With r2SCAN, we obtain for tetragonal CsSrSb in P4/nmm a calculated lowest direct bandgap of 1.84 eV. With r2SCAN+U+rVV10, we obtain for Mo3O3Cl11 in Cm a D_calc of 2.88 g cm⁻³ and a signed distance to the hull of all other phases (positive above) of 43 meV per atom. With r2SCAN with spin-orbit coupling, we obtain for GaTeI in P3m1 a valence-band-edge valley splitting calculated with r²SCAN of 0.000 meV. Calculations on tetragonal CuMoO₄ in P4₂/m with r2SCAN yield a magnetization M of 0.00 μB per atom. With HSE06, we obtain for orthorhombic Cr₂TaNbO₈ in Imm2 a calculated band-gap energy of 3.60 eV. With r2SCAN+U, we obtain for orthorhombic Fe₂O₃ in Ima2 a D_calc of 4.82 g cm⁻³ and a signed distance to the hull of all other phases (positive above) of 59 meV per atom. Experiment gives Fe2O3 (α, R-3c) a density of 5.24 g/cm³ (mineral). Calculations on hexagonal Li₃AgGe in P6₃/mmc with r2SCAN+rVV10 yield an atomic volume of 17.0 Å3/atom. With PBE, we obtain for hexagonal Ti₉Sn₂B₂S₆ in P6̄m2 a formation energy of -1.16 eV per atom.